First-principles data

Formula  System  Theory  Remark  Result
gallium zinc oxide (amorphous, 2 Ga per 1 Zn)  O atom (bonded to 2 Ga and 1 Zn; to 2 Ga and 2 Zn without the defect; 3.65 Å from the defect) at interstitial H (charge +1; as a hydroxyl; nearest metals Ga at 2.3 Å, Zn at 2.6 Å, Zn at 2.6 Å, Ga at 3.1 Å and Zn at 3.1 Å)  r2SCAN  such values missed their lab check; a learned potential made the glass  ¹⁷O quadrupolar coupling constant C_Q -4.65 MHz; η_Q 0.30
amorphous In-Ga-Zn oxide (In:Ga:Zn = 4:1:1)  O atom (bonded to 4 In; 3.89 Å from the defect) at two interstitial H from a split H2 (charge 0; as one H on metal and a hydroxyl; the metals nearest to either H are In at 1.8 Å, In at 2.6 Å, In at 2.6 Å, In at 2.6 Å and In at 2.7 Å)  HSE06 on r²SCAN geometries  such values missed their lab check; a learned potential made the glass; the sign means little, as η is near 1  ¹⁷O quadrupolar coupling constant C_Q -1.42 MHz